Simulation summary

Within r2SCAN+rVV10, tricarbonyl(cycloheptatriene)molybdenum adsorbed on model native oxide of W: a-WO₃, 4.1 OH nm⁻² (cell footprint 1.46 nm²) (remark: not checked against measurements; one patch of a glass that a learned potential made) is found to have a molecular adsorption energy (negative if bound) of -0.95 eV.
Tetrakis(dimethylamido)hafnium adsorbed on a full inhibitor layer of butylsilane (bound by SiH3(nBu) → SiC4H10* + H2; 6.3 per nm²) on clean (0001) facet of Ru (cell footprint 1.57 nm²) was studied in rev-vdW-DF2//r2SCAN+rVV10 (remark: not checked against measurements; the reference layer relaxed to a lower form), where its molecular adsorption energy (negative if bound) equals -0.58 eV.
Within transition-state theory on rev-vdW-DF2//r2SCAN+rVV10, the reaction O-H* + HfCpCl3 → O-HfCl3* + CpH (HfCpCl3 = trichloro(cyclopentadienyl)hafnium) at a full inhibitor layer of butanethiol (bound by BuSH + OH* → C4H9S* + H2O; 3.3 per nm²) on amorphous HfO₂ film surface with an areal OH density of 6.7/nm² (1.19 nm² slab cell, gas phase at 10 Pa) (remark: not checked against measurements; an unconfirmed saddle; one patch of a glass that a learned potential made; with estimated vibrations) is found to have a log10 of the rate constant of the reaction from the adsorbed state in s⁻¹ (250 °C) of -7.0.
Within RPBE//r2SCAN+rVV10, dicarbonyl(cyclopentadienyl)(ethyl)ruthenium adsorbed on distorted bare cubic TaN(100) surface (cell footprint 1.54 nm²) (remark: not checked against measurements; a structure isn't fully relaxed; its electronic state is in doubt; the ideal slab's distortion is peculiar to this cell) is found to have a molecular adsorption energy (negative if bound) of -0.54 eV.
The reaction O-H* + HfCl4 → O-HfCl3* + HCl at a full inhibitor layer of (tert-butyl)(dimethylamino)dimethylsilane (bound by SiMe2(tBu)(NMe2) + H* → SiC6H15* + C2H7N; 2.1 per nm²) on amorphous SiO₂ film surface with an areal OH density of 4.1/nm² (cell footprint 1.45 nm²) was studied in rev-vdW-DF2//r2SCAN+rVV10 (remark: not checked against measurements; one patch of a glass that a learned potential made; the slab has a lower form), where its transition-state energy (relative to the separated reactants) equals 0.24 eV, its activation barrier (from the adsorbed state) equals 0.76 eV, its shift of the transition-state energy by the inhibitor (inhibited less uninhibited surface, each at its best site) equals 0.71 eV, its reaction energy (from the separated reactants to the adsorbed products) equals 0.04 eV and its reaction energy (from the separated reactants to the separated products) equals 0.18 eV.
The reaction [C5H14NSi]* + Ru(tmm)(CO)3 → [C5H14NSi]Ru(tmm)(CO)2* + CO (Ru(tmm)(CO)3 = tricarbonyl(trimethylenemethane)ruthenium) at a full inhibitor layer of (dimethylamino)trimethylsilane (bound by SiMe3(NMe2) → SiC5H14N* + H*; 2.7 per nm²) on bare CoSi2(111), ending in a Si-Co-Si trilayer (1.10 nm² cell, gas at 10 Pa) was studied in transition-state theory on r2SCAN+rVV10 (remark: not checked against measurements; from a constrained structure, not a true saddle; with estimated vibrations), where its log10 of the prefactor of the reaction from the adsorbed state in s⁻¹ (250 °C) equals 10.7 and its log10 of the rate constant of the reaction from the adsorbed state in s⁻¹ (250 °C) equals -24.9.
Within transition-state theory on optB88-vdW//r2SCAN+rVV10, the reaction O-H* + MoOCl4 → O-MoOCl3* + HCl on amorphous InGaZnO₄ film surface with an areal OH density of 6.9/nm² (1.16 nm² slab cell, gas phase at 10 Pa) (remark: r2SCAN+rVV10 missed its lab check on sticking probabilities; a higher saddle may lie on the way; an unconfirmed saddle; from a constrained structure, not a true saddle; includes a rearrangement of the surface; one patch of a glass that a learned potential made; other bonds change too; the adsorbed molecule has a nearly broken bond; the slab has a lower form; with estimated vibrations) is found to have a log10 of the net rate per site in s⁻¹, ignoring competing reactions (150 °C) of -5.0, a log10 of the net rate per site in s⁻¹, ignoring competing reactions (250 °C) of -1.4, a log10 of the net rate per site in s⁻¹, ignoring competing reactions (350 °C) of 1.0 and a log10 of the net rate per site in s⁻¹, ignoring competing reactions (450 °C) of 2.7.
The reaction O-H* + Si(nPr)(OMe)3 → O-Si(nPr)(OMe)2* + MeOH (Si(nPr)(OMe)3 = trimethoxy(propyl)silane) on wurtzite CoO(0001) with 5.7 bridging OH per nm² (a model of native cobalt oxide) (cell footprint 1.40 nm²) was studied in optB88-vdW//r2SCAN+rVV10 (remark: not checked against measurements; this method nearly closes the oxide's gap), where its reaction energy (from the separated reactants to the adsorbed products) equals -1.53 eV, its reaction energy (from the separated reactants to the separated products) equals -0.86 eV and its desorption energy of the gaseous product equals 0.67 eV.
Within transition-state theory on HSE06-D3(BJ)//r2SCAN+rVV10, the reaction Cl* + Hf(NMe2)4 → NMe2* + HfCl(NMe2)3 (Hf(NMe2)4 = tetrakis(dimethylamido)hafnium) on β-Si₃N₄(0001) covered with Cl (6.0 nm⁻²) and NH (6.0 nm⁻²) (1.50 nm² slab cell, gas phase at 10 Pa) (remark: r2SCAN+rVV10 missed its lab check on sticking probabilities) is found to have a log10 of the net rate per site in s⁻¹, ignoring competing reactions (150 °C) of -24.9, a log10 of the net rate per site in s⁻¹, ignoring competing reactions (250 °C) of -21.4, a log10 of the net rate per site in s⁻¹, ignoring competing reactions (350 °C) of -19.0 and a log10 of the net rate per site in s⁻¹, ignoring competing reactions (450 °C) of -17.3.
Within transition-state theory on rev-vdW-DF2//r2SCAN+rVV10, the reaction O-H* + Ru(EtCp)(dmpd) → O-Ru(dmpd)* + EtCpH (Ru(EtCp)(dmpd) = (2,4-dimethylpentadienyl)(ethylcyclopentadienyl)ruthenium) on model native oxide of Cu: Cu₂O(100), bridging OH coverage 5.6 per nm² (1.43 nm² slab cell, gas phase at 10 Pa) (remark: this method missed its lab check on sticking probabilities; a higher saddle may lie on the way; crowded by its periodic images) is found to have a log10 of the rate constant of the reaction from the adsorbed state in s⁻¹ (250 °C) of -4.6.
The reaction Hf(NMe2)4 → C8H23HfN4* + H* (by C-H scission; Hf(NMe2)4 = tetrakis(dimethylamido)hafnium) at a full inhibitor layer of aniline (bound by aniline → C6H6N* + ½ H2; 3.7 per nm²), less one molecule per cell, on clean (110) facet of Cu (1.08 nm² slab cell, gas phase at 10 Pa) was studied in transition-state theory on optB88-vdW//r2SCAN+rVV10 (remark: not checked against measurements; assumes that the H is carried off; with estimated vibrations), where its log10 of the net rate per site in s⁻¹, ignoring competing reactions (150 °C) equals 4.1, its log10 of the net rate per site in s⁻¹, ignoring competing reactions (250 °C) equals 2.9 and its log10 of the net rate per site in s⁻¹, ignoring competing reactions (350 °C) equals 1.6.
Within RPBE//r2SCAN+rVV10, H2 adsorbed on a full inhibitor layer of methanethiol (bound by MeSH → CH3S* + ½ H2; 6.2 per nm²) on bare TiN(100) surface (cell footprint 1.78 nm²) (remark: r2SCAN+rVV10 missed its lab check on layers' densities and losses) is found to have a molecular adsorption energy (negative if bound) of 0.26 eV.
Within RPBE//r2SCAN+rVV10, the reaction RuO4 → RuO2* + O* + O* on bare TiC(100) (1.21 nm² cell) (remark: not checked against measurements; the path was followed in a higher electronic state) is found to have a reaction energy (from the separated reactants to the adsorbed products) of -3.31 eV.
The reaction Mo(CO)6 → Mo(CO)5* + CO on hydroxylated rutile-type SnO₂(110) with 4.7 μ1-OH and 4.7 μ2-OH per nm² (1.29 nm² slab cell, gas phase at 10 Pa) was studied in transition-state theory on r2SCAN+rVV10 (remark: this method missed its lab check on sticking probabilities; sensitive to the slab's thickness), where its log10 of the net rate per site in s⁻¹, ignoring competing reactions (150 °C) equals -9.9, its log10 of the net rate per site in s⁻¹, ignoring competing reactions (250 °C) equals -8.0, its log10 of the net rate per site in s⁻¹, ignoring competing reactions (350 °C) equals -6.6 and its log10 of the net rate per site in s⁻¹, ignoring competing reactions (450 °C) equals -5.6.
Within transition-state theory on HSE06-D3(BJ)//r2SCAN+rVV10, the reaction Mo(MeCp)(CO)2(NO) → Mo(CO)2(NO)* + MeCp* (Mo(MeCp)(CO)2(NO) = dicarbonyl(methylcyclopentadienyl)(nitrosyl)molybdenum) on amorphous Ta₂O₅ film surface with an areal OH density of 4.7/nm² (1.27 nm² slab cell, gas phase at 10 Pa) (remark: r2SCAN+rVV10 missed its lab check on sticking probabilities; one patch of a glass that a learned potential made; the saddle may be that of another motion; the slab has a lower form; with estimated vibrations) is found to have a log10 of the rate constant of the reaction from the adsorbed state in s⁻¹ (250 °C) of -4.9.
Within transition-state theory on HSE06-D3(BJ)//r2SCAN+rVV10, H2 adsorbed on hydroxylated monoclinic ZrO2(-111), with 4.5 bridging OH per nm², carrying the product of Ru(dmbd)(CO)3 → Ru(dmbd)(CO)2* + CO (1.33 nm² slab cell, gas phase at 10 Pa) (remark: not checked against measurements) is found to have a log10 of the equilibrium fractional coverage by the intact molecule, ignoring reactions (250 °C) of -7.7.
The reaction MoO2Cl2 → MoO2Cl* + Cl* at a full inhibitor layer of CF3C2H4SH (bound by CF3C2H4SH → C3H4SF3* + ½ H2; 5.9 per nm²), less one molecule per cell, on clean (110) facet of Mo (cell footprint 1.54 nm²) was studied in r2SCAN+rVV10 (remark: not checked against measurements; the reference layer relaxed to a lower form), where its reaction energy (from the separated reactants to the adsorbed products) equals -2.77 eV.
The reaction O-H* + Ru(tmm)(CO)3 → O-Ru(CO)3(tmm·H)* (Ru(tmm)(CO)3 = tricarbonyl(trimethylenemethane)ruthenium) on GaN(0001) surface terminated by OH on three quarters of the top Ga and by H₂O on the remaining quarter (1.05 nm² slab cell, gas phase at 10 Pa) was studied in transition-state theory on HSE06-D3(BJ)//r2SCAN+rVV10 (remark: r2SCAN+rVV10 missed its lab check on sticking probabilities; includes a surface proton's move; other bonds change too; the polar slab has an unscreened field; the product can fall back, so it assumes a further step that takes 1 s; the slab has a lower form; with estimated vibrations), where its log10 of the net rate per site in s⁻¹, ignoring competing reactions (150 °C) equals -15.3, its log10 of the net rate per site in s⁻¹, ignoring competing reactions (250 °C) equals -15.1, its log10 of the net rate per site in s⁻¹, ignoring competing reactions (350 °C) equals -14.9 and its log10 of the net rate per site in s⁻¹, ignoring competing reactions (450 °C) equals -14.8.
Within transition-state theory on ωB97M-V//r2SCAN+rVV10, the reaction [C4H9S]* + HfCl4 → Cl* + [C4H9S]HfCl3 at a full inhibitor layer of butanethiol (bound by BuSH + OH* → C4H9S* + H2O; 5.8 per nm²) on (0001)-oriented hexagonal La₂O₃ with a hydroxyl-terminated surface carrying 10.0 OH sites per nm² (1.20 nm² slab cell, gas phase at 10 Pa) (remark: not checked against measurements; a higher saddle may lie on the way; from a constrained structure, not a true saddle; other bonds change too; the slab has a lower form; the surface has many forms, and lower ones may exist; with estimated vibrations) is found to have a log10 of the rate constant of the reaction from the adsorbed state in s⁻¹ (250 °C) of -8.8.
The reaction Ru(tmm)(CO)3 → C7H5O3Ru* + H* (by C-H scission; Ru(tmm)(CO)3 = tricarbonyl(trimethylenemethane)ruthenium) at a full inhibitor layer of butanethiol (bound by BuSH → C4H9S* + ½ H2; 6.1 per nm²) on bare W(110) (1.48 nm² cell) was studied in r2SCAN+rVV10 (remark: not checked against measurements; a structure isn't fully relaxed; from a constrained structure, not a true saddle), where its transition-state energy (relative to the separated reactants) equals 4.22 eV, its activation barrier (from the adsorbed state) equals 4.55 eV and its shift of the transition-state energy by the inhibitor (inhibited less uninhibited surface, each at its best site) equals 10.00 eV.
Bis(ethylcyclopentadienyl)ruthenium adsorbed on Co(0001) at full monolayer H* coverage on fcc sites (cell footprint 0.84 nm²) was studied in transition-state theory on rev-vdW-DF2//r2SCAN+rVV10 (remark: not checked against measurements; another reaction may be faster; crowded by its periodic images), where its Arrhenius activation energy of molecular desorption (250 °C) equals 0.80 eV, its log10 of the rate constant of molecular desorption in s⁻¹ (150 °C) equals 7.5, its log10 of the rate constant of molecular desorption in s⁻¹ (250 °C) equals 9.3, its log10 of the rate constant of molecular desorption in s⁻¹ (350 °C) equals 10.6 and its log10 of the rate constant of molecular desorption in s⁻¹ (450 °C) equals 11.4.
Within transition-state theory on HSE06-D3(BJ)//r2SCAN+rVV10, the reaction O-[C4H12NSi]* + Ru(EtCp)2 → O-Ru(EtCp)* + [C4H12NSi]EtCp (Ru(EtCp)2 = bis(ethylcyclopentadienyl)ruthenium) at a full inhibitor layer of bis(dimethylamino)dimethylsilane (bound by SiMe2(NMe2)2 + H* → SiC4H12N* + C2H7N; 2.0 per nm²), less one molecule per cell, on a-MoO₃ surface (4.1 OH nm⁻²) representing the native oxide of molybdenum (1.46 nm² slab cell, gas phase at 10 Pa) (remark: not checked against measurements; from a constrained structure, not a true saddle; its electronic state is in doubt; one patch of a glass that a learned potential made; the adsorbed precursor is ionized, so this holds only at about one per cell; with estimated vibrations) is found to have a log10 of the rate constant of the reaction from the adsorbed state in s⁻¹ (250 °C) of -22.6.
The reaction Si-H* + Ru(dmbd)(CO)3 → Si-Ru(CO)3(dmbd·H)* (Ru(dmbd)(CO)3 = tricarbonyl(2,3-dimethylbutadiene)ruthenium) on Si(100)(2×1) saturated with one NH₂/H pair per dimer (all NH₂ on one side of the row) (1.18 nm² slab cell, gas phase at 10 Pa) was studied in transition-state theory on r2SCAN+rVV10 (remark: this method missed its lab check on sticking probabilities; the saddle may be that of another motion; with estimated vibrations), where its log10 of the prefactor of the reaction from the adsorbed state in s⁻¹ (250 °C) equals 12.4 and its log10 of the rate constant of the reaction from the adsorbed state in s⁻¹ (250 °C) equals -2.9.
Within transition-state theory on optB88-vdW//r2SCAN+rVV10, the reaction O-H* + SiCl4 → O-SiCl3* + HCl on amorphous Al₂O₃ film surface with an areal OH density of 7.2/nm² (1.11 nm² slab cell, gas phase at 10 Pa) (remark: r2SCAN+rVV10 missed its lab check on sticking probabilities; a lower path may exist; an adduct forms first, over the path's highest saddle; includes a surface proton's move; one patch of a glass that a learned potential made; other bonds change too; the slab has a lower form) is found to have a log10 of the net rate per site in s⁻¹, ignoring competing reactions (150 °C) of 4.2, a log10 of the net rate per site in s⁻¹, ignoring competing reactions (250 °C) of 3.9, a log10 of the net rate per site in s⁻¹, ignoring competing reactions (350 °C) of 3.4 and a log10 of the net rate per site in s⁻¹, ignoring competing reactions (450 °C) of 2.9.